Calculated properties

At the r2SCAN with HSE06's shift level, amorphous Ge40As6Se54 (remark: a learned potential made the glass) shows an index of refraction at 1550 nm of 3.064.

At the r2SCAN with HSE06's shift level, a-InGeSe (atomic ratio In:Ge:Se = 6:5:89) (remark: a learned potential made the glass) shows an index of refraction at 1550 nm of 2.763.

According to r2SCAN+rVV10, amorphous Ge39Ag21Te40 (remark: a learned potential made the glass) has a volumetric mass density of 6.258 g/cc, a Young's modulus E of 39.0 GPa, a ⟨CN⟩ of 4.14, an average bond length of 2.743 angstrom and a ΔE_form of 0.0602 eV/atom.

At the r2SCAN+D3 level, a-GaGeTe (atomic ratio Ga:Ge:Te = 8:34:58) (remark: a learned potential made the glass) shows an energy of formation per atom of -0.0150 eV/atom.

According to r²SCAN, a-In31.5Zn5.2Sn3.6O59.7 (remark: a learned potential made the glass) has a static dielectric constant ε_0 of 14.9.

According to r2SCAN with HSE06's shift, amorphous Si49Se51 (remark: a learned potential made the glass) has an index of refraction at 1550 nm of 2.487.

According to r2SCAN with HSE06's shift, a-Zn23.2In9.6Ga7Sn3.9O56.1 (remark: a learned potential made the glass) has an index of refraction at 633 nm of 2.061.

According to r²SCAN, amorphous Sn67In25Si8 oxide (remark: a learned potential made the glass) has a static dielectric constant ε_0 of 13.3.